Calculated properties

Crystal	Symmetry	System	Functional	Remark	Result
adsorbate-free θ-phase TaN(0001) with Ta as the top layer	-	ordered monolayer of the phosphonic acid C4H11O3P (R-PO(OH)2 → RPO3H* + ½ H2, R = butyl), 1-molecule cell, 3.36 molecules/nm²	optB88-vdW on rev-vdW-DF2 geometries	not checked against measurements; the uncoated surface has a lower, rebuilt form; a packing that reacted further is lower, so the layer may not last	average reaction energy per adsorbate (uncoated surface and gas as reference, negative = favourable) -3.47 eV
hydroxylated anatase TiO2(001) surface with a terminal OH density of 4.7 nm⁻²	-	reaction O-Ti(OEt)3* + H2O → O-Ti(OH)(OEt)2* + EtOH (co-reactant's ligand exchange; following O-H* + Ti(OEt)4 → O-Ti(OEt)3* + EtOH; the grafted Ti is bonded to one O and one OH of the surface), surface supercell of 1.28 nm²	r2SCAN+rVV10	-	ZPE correction to the activation barrier, relative to the adsorbed state -0.12 eV; ZPE correction to the apparent activation barrier, measured from the separated reactants 0.00 eV; ΔE_ZPE of adsorption, prior to reaction 0.13 eV; change in the reaction energy on including ZPE, for separated reactants going to separated products 0.04 eV
CHOH* on dmbd-precovered Ru(10-15) (1.2 dmbd/nm²)	-	1.69 nm² cell, dmbd: 2,3-dimethylbutadiene	RPBE//rev-vdW-DF2	the same calculation in rev-vdW-DF2 missed its lab check on clean surfaces	ΔEf (vs. CH4(g), H2O(g), H2(g)) 1.44 eV
Ti-site Mo at the (113) twin boundary in the C54 phase of TiSi2	-	in place of one titanium atom 1.2 Å off the boundary plane, one impurity atom per 0.72 nm², indexed with a < b < c	DFT-r2SCAN	not checked against measurements	energy of the segregated solute minus that of the solute on a substitutional site in bulk TiSi2 -0.04 eV
polar orthorhombic (Pca21) HfO2 with Be on 3.12% of the cation sites and compensating vacancies on 1.56% of the O sites	-	(001) film at +2% biaxial strain, one quasi-random Hf31BeO63 cell, uniform polarization reversal with oxygen crossing the cation planes, through Pbcm	DFT-PBEsol	the same calculation in r2SCAN+rVV10 missed its lab check; real films switch at far lower fields	intrinsic Ec from the steepest slope of the path (forward) 25.8 MV/cm; intrinsic Ec from the steepest slope of the path (backward) 15.5 MV/cm
reaction Co(tmeda)Cl2* → Co(tmeda)Cl* + Cl* on Co(0001)	-	tmeda: tetramethylethylenediamine	harmonic transition-state theory on rev-vdW-DF2	this method missed its lab check on barriers; a bond is so stretched that an adsorbate may be little more than its pieces; the path may not begin at the reactant's pose; it probably has a faster way to split; no saddle was found on the path; further bonds break past the saddle	log10(k1/s⁻¹), forward step, T = 200 °C 12.3; log10(k1/s⁻¹), forward step, T = 300 °C 12.6; log10(k1/s⁻¹), forward step, T = 400 °C 12.8
Pca2₁ HfO2 with 12.5% Ce on the cation sites	-	(001) film, -2% biaxial strain, one Hf28Ce4O64 SQS	DFT-PBEsol	not checked against measurements	mean strain-clamped static permittivity, electronic plus ionic 23.5; out-of-plane static relative permittivity of the film, strain-clamped 25.2; average high-frequency dielectric constant ε∞ 5.51; static k value along the long a-axis at fixed strain 20.7; clamped static relative permittivity along b 24.5; static dielectric constant parallel to the polarization axis c at constant strain 25.2
protonolysis reaction IrClF5(g) + HCl(g) → IrCl2F4(g) + HF(g)	-	-	r2SCAN-D4//ωB97X-D3(BJ)	the same calculation in ωB97M-V missed its lab check on transition metals' reaction enthalpies; strong spin-orbit coupling is left out	molar reaction enthalpy ΔrH at T = 298 K -30.0 kJ/mol
amorphous InGaZnO_x (In/Ga/Zn molar ratio 3/1/2)	-	mean spectrum of 8 random O atoms, no defects, quench #6, broadening = 1 eV, energy calibrated to expt. ZnO peak	LAK with a full core hole on r2SCAN geometries	such values missed their lab check; a learned potential made the glass	O K-edge onset energy (σ = 0.25 Mb) 531.79 eV; O K-edge XAS centroid (528–548 eV) 538.45 eV; oxygen K-shell absorption peak energy Ep (only peak) 534.3 eV
bare Rh(111) surface	-	band of the Rh-C stretch of CH2 bonded to C and Rh (one mode per cell) at the reacting site after the step ZnEt2 → ZnEt* + Et*, simulation cell of 1.0 nm²	r2SCAN+rVV10	not checked against measurements; the product may have lower forms	out-of-plane IR intensity per cell 0.0 km/mol
hydroxylated α-Al2O3(0001) substrate with 5.1 × 10¹⁴ terminal and 5.1 × 10¹⁴ bridging OH groups per cm²	-	surface Al atom (bonded to 4 O, and to N of the adsorbate; 1.6 Å below the adsorbate-free surface's top heavy atom) beside intact adsorbed pyridine, 0.73 nm⁻² coverage	PBEsol ΔSCF on r2SCAN+rVV10 geometries	a bond of the surface opens	Al 2p3/2 BE shift from the substrate signal 0.41 eV
ordered Ga0.25Al0.75P	P-43m	substitutional Cu impurity at the Al site, atomically ordered alloy	DFT-r2SCAN	this charge state isn't settled	nearest-neighbour Cu–P distance, charge state 0 2.29 Å; Cu off-site displacement, q = 0 0.07 Å